According to r2SCAN meta-GGA, TiAu<sub>6</sub>Al<sub>6</sub> [Immm, #71] has an electronic DOS in a window of about ±0.4 eV centered on the Fermi energy of 0.359 states/eV per atom.

According to r2SCAN meta-GGA, Mg<sub>2</sub>ZnHg<sub>4</sub>Te<sub>7</sub> [R3m, #160] has a ΔH<sub>f</sub> of -0.48 eV per atom.

At the r2SCAN meta-GGA level, InGaAl3Sb5 [Cm] (+1.6% biaxial strain in the (001) plane, other dimensions held) shows a hole effective mass (harmonic mean over directions) of 0.135 m_e, a total energy per atom referenced to zero strain of 5.663 meV per atom and an average of the two in-plane principal stresses (tension taken as positive) of 1.817 GPa.

At the r2SCAN meta-GGA level, Ca3TaTi2O9 [P-3m1] shows a cell volume per atom of 12.0 Å³ per atom.